DFT results

compound  space group  case  theory  remark  ionization energy [eV]  experimental value
ε-indium(II) selenide  No. 187  atomically thin sheet, thickness 1 layer  PBE+D3(BJ)  -  5.99  -
β-Si3N4  P63/m  (0001) surface, 7.3 Å film  WC  -  5.71  -
altaite (lead(II) telluride)  -  (001)-oriented surface, 16.1 Å thick layer  TPSS  -  4.51  PbTe (Fm-3m): ionisation energy 4.9 eV (photoemission threshold)
Ga2TeS  -  sheet  vdW-DF-cx  -  5.55  -
ordered Mg0.5Zn0.5Se  No. 156  (11-20)-oriented surface, 4.1 Å thick layer  HSE06@PBE  -  6.92  -
GeSi3C3Sn  No. 156  (11-20)-oriented surface, 6.7 Å thick layer  LDA  -  4.80  -
Sn3SSe2  No. 164  (10-10)-oriented surface, 14.4 Å thick layer  PBEsol  -  4.47  -
Zr2SSe3  Cm  sheet, 2 layers  r²SCAN+D3(BJ)  doubtful  6.03  -
CuPt-ordered In0.5Al0.5P  No. 160  (11-20)-oriented surface, 4.0 Å thick layer  AM05  -  5.52  -
Cd3STe2  No. 119  (100)-oriented surface, 9.1 Å thick layer  PBE  -  5.34  -
CsAlBr4  Pnma  (100) surface, 12.6 Å film  HSE06  -  7.68  -
SnGeS2  Pmc21  sheet, 1 layer  r²SCAN+rVV10  doubtful  5.27  -
SnSSe  P2/m  sheet, 1 layer  PBE0  -  7.04  -
ZrO2  P42/nmc  (100) surface, 7.2 Å film  PBE0@PBE  -  7.42  -
SnGeSi4  No. 44  (100)-oriented surface, H-terminated 4.0 Å slab  MS2  -  5.05  -
ordered InAs0.8Sb0.2  No. 119  (100)-oriented surface, 4.4 Å thick layer  PBE+D3  -  4.74  -
ordered AlP0.4As0.4Sb0.2  No. 44  (010)-oriented surface, 8.1 Å thick layer  r²SCAN  -  5.10  -
PbZnO2  No. 11  (010)-oriented surface, 5.5 Å thick layer  r²SCAN  -  5.30  -
alpha-stannous oxide  -  atomically thin sheet, 2 monolayers  LDA  -  4.56  SnO (P4/nmm): ionisation energy 4.65 eV (film, p-type, measured in air, photoelectron spectroscopy in air)
tungsten trisulphide  No. 130  atomically thin sheet, thickness 1 layer  r²SCAN  -  5.96  -
ordered Mg0.5Cd0.25Zn0.25O  No. 160  (11-20)-oriented surface, 6.2 Å thick layer  PBE  -  5.23  -
VOCl  Pmmn  sheet, 1 layer  r²SCAN+rVV10  -  5.61  -
AgGaSeTe  Cc  (010) surface, 4.3 Å film  PBEsol  -  5.75  -
SrCu2O3  No. 59  (100)-oriented surface, 6.0 Å thick layer  PBE  -  3.83  -